DFT results

With r²SCAN, we obtain for the copper hafnium oxide Cu₃HfO₅ [No. 4] a formation enthalpy of -1.74 eV per atom.
Calculations on AgInGe2As4 [I-4] with r2SCAN+rVV10 yield a formation enthalpy of -0.07 eV per atom.